| Crystal | Symmetry | System | Functional | Remark | Result | experiment |
|---|---|---|---|---|---|---|
| Nb₄MoGa | P4/mcc | - | r2SCAN | - | theoretical density 8.370 g/cc; mean nearest-neighbour (NN) spacing 2.680 angstrom; a 6.415 angstrom; cell parameter along the c axis 5.181 angstrom; mean distance between the niobium site and the 15 closest atoms 3.122 angstrom | - |
| WFeNi₆ | P4/mmm | under an applied pressure of 2.5 GPa | r2SCAN | - | cell volume per atom 11 A^3/atom | - |
| Pd₃In | Pm3̄m | - | HSE03 | - | theoretical bandgap 0.0 eV | - |
| MnS | P4₂/mnm | lattice parameters set to CdS values | PET-OMat-S (machine-learned potential) | - | bulk modulus B0 33 GPa | unstrained MnS (alabandite, Fm-3m): bulk modulus = 72 GPa (powder, isothermal, static compression) |
| Pb₂ScBiO₆ | Fm3̄m | - | r2SCAN | doubtful | direction-averaged hole mass mh (harmonic mean) 1.566 m0 | - |
| Mg₄Pd₆SnPb | C2/m | - | PBEsol | - | cell volume per atom 16 A^3/atom | - |
| HfNi₃ | Pmmn | - | HSE06 | - | bulk modulus B0 190 GPa | - |
| Sr₂Cu₂O₅ | Pbam | ε_[100] = -2.4%, uniaxial | r2SCAN | - | cell volume per atom 12 A^3/atom | - |